Computed values

crystal & symmetry & system & functional & minimum direct G0W0 band gap (r2SCAN starting point) [eV] & difference between the direct and fundamental band gaps (G0W0 from r2SCAN) [eV] \\
\hline
SrSnO₂ & Pmmn, orthorhombic & start: r²SCAN & G0W0 from r²SCAN & 2.45 & 0.08 \\
ordered ZnTe₀.₇₅Se₀.₂₅ & P4̄3m, cubic & start: r²SCAN & G0W0 from r²SCAN & 2.38 & 0.00 \\